With DFT-PBEsol, we obtain for ordered Zr₀.₅Hf₀.₅O₂ in P2₁, no. 4 (remark: doubtful) a hole mass (harmonic mean over directions) of 2.621 m_e.

With DFT-PBE, we obtain for B₂NP in P3m1, no. 156 a hole mass (harmonic mean over directions) of 0.335 m_e, a shear modulus (Hill average) of 188.4 GPa, a Young's modulus (Hill average) of 436.4 GPa, an elastic constant C11 of 449.5 GPa and an elastic constant C12 of 91.42 GPa.

With mBJ, we obtain for ordered HfS₁.₅Se₀.₅ in P3m1, no. 156 (under 8 GPa) a hole mass (harmonic mean over directions) of 0.366 m_e.

With GLLB-SC, we obtain for ordered Cd₀.₇₅Zn₀.₂₅Se in P3m1, no. 156 (shear strain of +4.5% between the [11-20] and [1-100] directions) a hole mass (harmonic mean over directions) of 0.285 m_e.

With r2SCAN+rVV10, we obtain for ordered W₀.₅Mo₀.₅O₃ in Pmn2₁, no. 31 a hole mass (harmonic mean over directions) of 1.749 m_e.

Calculations on ZrTiO4 in I41/amd (+0.5% biaxial strain in the (100) plane) with DFT-PBE yield a hole mass (harmonic mean over directions) of 3.140 m_e, an energy relative to the unstrained cell of 0.571 meV/atom and a mean in-plane stress, positive in tension of 1.695 GPa.

With LAK, we obtain for Mg3Cd2O5 in I4/mmm (+2.4% biaxial strain in the (100) plane) (remark: doubtful) a hole mass (harmonic mean over directions) of 0.708 m_e.

Calculations on H₂SeO₄ in P2₁2₁2₁, no. 19 (-0.5% axial strain in the [010] direction) with r2SCAN+D3(BJ) (remark: doubtful) yield a hole mass (harmonic mean over directions) of 4.742 m_e.

Calculations on Ge4SSe2Te in Pm (+1% biaxial strain in the (001) plane) with DFT (LDA) yield a hole mass (harmonic mean over directions) of 0.603 m_e.

Calculations on GeSi5C5Sn in R3 (-2% biaxial strain in the (0001) plane) with DFT-PBEsol yield a hole mass (harmonic mean over directions) of 0.609 m_e, an energy relative to the unstrained cell of 14.88 meV/atom and a mean in-plane stress, positive in tension of -9.626 GPa.

With DFT-PBE, we obtain for YGe₂TaO₆ in Fm-3m, no. 225 (remark: doubtful) a hole mass (harmonic mean over directions) of 1.739 m_e.

Calculations on PbAs₂Nb₂O₉ in I4/mmm, no. 139 with PBE+D3(BJ) yield a hole mass (harmonic mean over directions) of 1.998 m_e.